Calculated properties

Formula & Space group & Case & Method & Remark & Ionization potential (IP) [eV] & experiment \\
\hline
silver tantalum oxide (AgTaO3) & R-3c, No. 167 & (11-20) slab, 8.2 Å thick film & DFT (LDA) & - & 6.17 & - \\
c-Si & - & (110) slab, hydrogen-terminated film, 11.6 Å thick & HSE06@PBE & - & 5.04 & - \\
SiO2 & Pna2_1, No. 33 & (100) slab, 12.7 Å thick film & PBE+D3(BJ) & - & 6.90 & SiO2 (amorphous): ionisation energy = 9.4 eV \\
3R-MoTe2 & R3m & sheet, 2 layers & rSCAN & doubtful & 5.09 & MoTe2 (P63/mmc): ionisation energy = 4.9 eV ((0001) face, photoemission) \\
HfTiO4 & Pmn21 & (100) surface, 7.8 Å film & hybrid DFT (HSE06) & - & 8.45 & - \\
ordered MgS0.6Te0.4 & I-4m2, No. 119 & (100) slab, 8.6 Å thick film & DFT (r2SCAN) & - & 5.68 & - \\
C & Fd-3m & (110) surface, 7.5 Å film, hydrogen-capped & DFT-PBE & - & 3.22 & - \\
orthorhombic Bi2Se3 & - & two-dimensional structure, 2 monolayers & optB88-vdW & - & 5.46 & - \\
ordered Sn0.25Si0.25Ge0.5 & Pmn2_1, No. 31 & (100) slab, hydrogen-terminated film, 10.3 Å thick & PBE+D3(BJ) & - & 4.48 & - \\
ordered In0.5Ga0.5Se & P-3m1, No. 164 & two-dimensional structure, 2 monolayers & r²SCAN+D4 & - & 5.76 & - \\
ordered Cd0.5Hg0.5Te & Pmc2_1, No. 26 & (110) slab, 11.9 Å thick film & DFT (r2SCAN) & - & 5.31 & - \\
InSe & R3m & sheet, 2 layers & DFT (LDA) & - & 5.85 & - \\
aluminum tantalum oxide (AlTaO4) & I4_1md, No. 109 & (110) slab, 4.6 Å thick film & HSE06@PBE & - & 9.29 & - \\
CuLaOSe & P4/nmm, No. 129 & (100) slab, 4.0 Å thick film & LAK & - & 4.04 & - \\
beta-Li3Sb & - & (110) slab, 4.6 Å thick film & HSE06@PBE & - & 3.67 & Li3Sb (α, Na3As type, P63/mmc): ionisation energy = 3.9 eV (photoemissive threshold) \\
Ga3P2As & Imm2, No. 44 & (010) slab, 11.8 Å thick film & SCAN & - & 5.38 & - \\
In6Te2Se3S & Cm, No. 8 & two-dimensional structure, 1-layer-thick film & r²SCAN+D3(BJ) & - & 6.04 & - \\
ordered PtS0.5Se1.5 & Cm, No. 8 & two-dimensional structure, 1-layer-thick film & r²SCAN+rVV10 & doubtful & 6.26 & - \\
ordered ScSbSe2Te0.5S0.5 & - & two-dimensional structure & DFT-PBE & doubtful & 4.76 & - \\
zinc blende Si0.5Ge0.5 & - & (110) slab, hydrogen-terminated film, 7.9 Å thick & PW91 & - & 4.67 & - \\
indium aluminum oxide (InAlO3) & R3c, No. 161 & (11-20) slab, 10.3 Å thick film & HSE06@PBE & - & 7.85 & - \\
Cs2SeBr6 & Fm-3m & (111) surface, 6.2 Å film & DFT-PBEsol & - & 6.23 & - \\
Ge2PBr & - & two-dimensional structure, in-plane strain εxx = εyy = +2% & DFT-PBE & - & 5.73 & - \\
intermetallic MgLiBi & F-43m, No. 216 & (110) slab, 9.3 Å thick film & rSCAN & doubtful: the cells may differ in a second way, such as a distortion that only some of them made, so their differences needn't come from the stated change & 4.38 & - \\
ordered CdS0.5Se0.5 & Pmc2_1, No. 26 & (010) slab, 21.9 Å thick film & DFT-PBEsol & - & 5.70 & - \\
Si2CGe & Cm, No. 8 & (010) slab, 3.5 Å thick film & DFT-PBE & - & 4.82 & - \\
ordered Hf0.25Zr0.75Se2 & P-3m1, No. 164 & two-dimensional structure, 1-layer-thick film & DFT (LDA) & - & 5.74 & - \\
ordered HfSe0.75S1.25 & Cm, No. 8 & two-dimensional structure, 2 monolayers & HSE06@PBE & - & 6.38 & - \\
Pt3S2Se4 & C2/m, No. 12 & two-dimensional structure, 1-layer-thick film & PBE+D3(BJ) & - & 5.80 & - \\
TiSiC2 & P3m1, No. 156 & (11-20) slab, 8.1 Å thick film & DFT-PBE & - & 4.15 & - \\
AgKSb2S4 & C2, No. 5 & (100) slab, 13.6 Å thick film & DFT-PBEsol & - & 4.73 & - \\
ordered In0.5Ga0.5P0.5As0.5 & Cm, No. 8 & (010) slab, 8.1 Å thick film & HSE06@PBE & - & 5.49 & - \\